Simulation summary

Crystal & Space group & Case & Method & Remark & Result & experimental value \\
\hline
YPtSb & F-43m & - & r²SCAN & without LO-TO splitting & highest zone-center phonon frequency 184 cm-1 & - \\
trigonal WVS₃Se & P3m1, no. 156 & - & GGA-PBE & - & density of states within about 0.2 eV of the Fermi level 0.319 states/eV per atom; spin polarisation near the Fermi level -48.71 %; largest spin moment on one atom 0.910 μB & - \\
trigonal TaMoS$_3$Se & P3m1 & - & PBE+D3(BJ) & - & volume 19 Å³/atom & - \\
trigonal W-Mo compound WMo$_2$ & P$\bar{3}$m1 & -0.5% biaxial strain in the (0001) plane & GGA-PBEsol & - & lowest optical phonon at the zone centre (negative if imaginary) 181.0 cm⁻¹ & - \\
SnPbS2 & P4/mmm & +4.5% shear strain between [110] and [001] & GGA-PBE & without LO-TO splitting & highest zone-center phonon frequency 135 cm-1 & - \\
cubic BaCaTi$_2$O$_6$ (barium calcium titanium oxide) & Fm$\bar{3}$m & +1.2% biaxial strain in the (001) plane & GGA-PBEsol & doubtful & hole mass (harmonic mean over directions) 1.122 m_e & - \\
t-zirconia & - & +2.4% uniaxial strain along [001] & GW (G0W0@PBE) & - & calculated band gap 5.6 eV & unstrained ZrO2 (tetragonal, P42/nmc): band gap 5.8 eV \\
trigonal HgZnS$_2$ (mercury zinc sulfide) & P3m1 & - & PET-OMat-S (machine-learned potential) & - & bulk modulus 58 GPa & - \\
tetragonal cadmium silicon arsenide & I$\bar{4}$2d & on the lattice of ZnSiAs2 & PBE+D2 & - & hole mass (harmonic mean over directions) 0.163 m_e & - \\
monoclinic ZnGaS$_2$Cl & P2/m & - & MACE-MPA-0 (machine-learned potential) & - & formation energy -0.6 eV/atom & - \\
tetragonal HfZrTiSiO$_8$ & I$\bar{4}$m2 & +2% biaxial strain in the (110) plane, other dimensions held & GW (G0W0@PBE) & - & calculated smallest direct gap 5.599 eV & - \\
InAl5As6 & P3m1 & - & GGA-PBEsol & - & formation energy -0.4 eV/atom & - \\